Calculated properties

1. interfacial diffusion of S at the Rh(111)/TaN(0001) coincidence interface with Ta-terminated WC-type TaN, 16:13 coincidence cell, rotation angle 13.9°, TaN strained by 1.5% and 1.5%: DFT (PBEsol) (remark: the same calculation in r2SCAN missed its lab check; an idealized interface) energy of S in the substitutional position above its ground-state configuration there 0.00 eV